DFT results

formula & space group & case & theory & remark & result \\
\hline
orthorhombic ZnAs & - & under 12 GPa & DFT (PBEsol) & without LO-TO splitting & highest Γ-point phonon frequency 298 cm⁻¹ \\
Mo$_2$TiTa$_3$ & P4/mmm & - & HISS+SOC & - & calculated band gap E$_g$ 0.00 eV \\
NiAs-type ScTe & P6$_3$/mmc & - & SCAN & doubtful & Fermi-surface average of v$_F$ 3.020 10⁵ m/s \\
TlRb$_2$CsCl$_4$ & I4/mmm & - & hybrid DFT (HSE06) & doubtful: it includes the strain energy of another functional's geometry & alloy formation enthalpy from the I4/mmm parent compounds Rb$_3$TlCl$_4$ and Cs$_3$TlCl$_4$ 4.298 meV/atom \\